With GGA-PBEsol, we obtain for neutral V_{Ge} (site 5 of 5) in ordered Sn0.25Ge0.625Si0.125 [Pm] (32-atom cell, from the pure elements) an E_form of 1.89 eV.